| compound | space group | method | remark | energy of mixing from MgSe and CdSe in the F-43m structure [meV/atom] |
|---|---|---|---|---|
| MgCd3Se4 | P-43m | HSE06 | doubtful: it includes the strain energy of another functional's geometry | 1.320 |